Formula, Case, Method, Remark, Marcus barrier for hole capture in charge state -2 [eV]
gallium phosphide (GaP), "Ga-site Ag (Ag_Ga), N↑ − N↓ equivalent to 1 μB at q = -1 and 0 μB at q = -2", DD-r²SCAN, "such barriers missed their lab check, and real ones can be far lower", 1.14